{"compound": "TaMoSe4", "space_group": "P-6m2", "system": "neutral Se-on-Ta antisite, 24-atom cell", "method": "rev-vdW-DF2", "density of states within about 0.4 eV of the Fermi level [states/eV per atom]": 0.216}
{"compound": "CuAu-I-type PtMn", "method": "GGA-PBEsol", "density of states within about 0.4 eV of the Fermi level [states/eV per atom]": 0.600, "largest spin moment on one atom [μB]": 3.419, "measured": "ordered moment = 4.3 μB (for Mn, neutron diffraction)"}
{"compound": "Mo5 N8 W3", "space_group": "Pm", "system": "neutral W_Mo center (site 2 of 5), 32-atom cell", "method": "LDA", "density of states within about 0.4 eV of the Fermi level [states/eV per atom]": 0.386}
{"compound": "RhPd2", "space_group": "P-3m1", "method": "GGA-PBE", "density of states within about 0.4 eV of the Fermi level [states/eV per atom]": 1.765}
{"compound": "HfZr2CN2", "space_group": "P3m1", "system": "neutral Hf vacancy, 24-atom cell", "method": "vdW-DF-C09", "density of states within about 0.4 eV of the Fermi level [states/eV per atom]": 0.191}
{"compound": "As1 Mo1 Si1", "space_group": "P4/nmm", "method": "GGA-PBE", "density of states within about 0.4 eV of the Fermi level [states/eV per atom]": 0.567}
{"compound": "thallium (Tl)", "space_group": "Im3̄m", "method": "GGA-PBEsol", "remark": "doubtful", "density of states within about 0.4 eV of the Fermi level [states/eV per atom]": 0.520}
{"compound": "3R-CaSi2", "space_group": "R-3m", "method": "r²SCAN", "remark": "doubtful: the average over energy may be far from the value at the Fermi level itself, and can even change the other way", "density of states within about 0.4 eV of the Fermi level [states/eV per atom]": 0.169}
{"compound": "Nb5 S2 Te2", "space_group": "C2/m", "method": "optB88-vdW", "density of states within about 0.4 eV of the Fermi level [states/eV per atom]": 0.568}
{"compound": "Ag5 In1 Sb1 Sn1", "space_group": "Pmm2", "system": "neutral Sn_In center, 32-atom cell", "method": "LDA", "density of states within about 0.4 eV of the Fermi level [states/eV per atom]": 0.314}
{"compound": "manganese thiogallate (MnGa₂S₄)", "system": "Fe_Mn center in a sheet, 1 in 4", "method": "GGA-PBE", "density of states within about 0.4 eV of the Fermi level [states/eV per atom]": 0.386, "spin polarisation near the Fermi level [%]": -9.56, "net spin moment of the cell [μB]": 16.35, "largest spin moment on one atom [μB]": 3.781}
{"compound": "C3 Nb1 Si2", "space_group": "P3m1", "system": "neutral C_Si center (site 1 of 2), 24-atom cell", "method": "r²SCAN", "density of states within about 0.4 eV of the Fermi level [states/eV per atom]": 0.253}